Calculated properties

Ir2Co3Al5 in P-6m2; PET-OMat-S (machine-learned potential); minimum optical phonon frequency ω$_{min}$ at the Γ point (imaginary modes negative): 29.35 cm^-1
Ag$_{2}$Cu$_{7}$Sn$_{3}$ in P3m1; MACE-MPA-0 (machine-learned potential); minimum optical phonon frequency ω$_{min}$ at the Γ point (imaginary modes negative): -25.52 cm^-1
Hg$_{2}$PI in R3m; SevenNet-l3i5 (machine-learned potential) (remark: doubtful: it relaxed to a cell whose proportions differ from the given one's by over 8%); minimum optical phonon frequency ω$_{min}$ at the Γ point (imaginary modes negative): 28.23 cm^-1
HfGeO$_{4}$ in P$\bar{4}$m2; SevenNet-l3i5 (machine-learned potential); minimum optical phonon frequency ω$_{min}$ at the Γ point (imaginary modes negative): -76.11 cm^-1
TaW in Cmmm, -1.5% uniaxial strain along [010]; MACE-MPA-0 (machine-learned potential); minimum optical phonon frequency ω$_{min}$ at the Γ point (imaginary modes negative): 127.8 cm^-1
B$_{2}$NP in C2/m; rVV10; minimum optical phonon frequency ω$_{min}$ at the Γ point (imaginary modes negative): 39.18 cm^-1
wurtzite AlP in P6$_{3}$mc, -1.2% biaxial strain in the (11-20) plane; GFN1-xTB (tight binding); minimum optical phonon frequency ω$_{min}$ at the Γ point (imaginary modes negative): 90.71 cm^-1
Ag3Bi2SbS6 in P-3m1; DFT (LDA); minimum optical phonon frequency ω$_{min}$ at the Γ point (imaginary modes negative): -36.25 cm^-1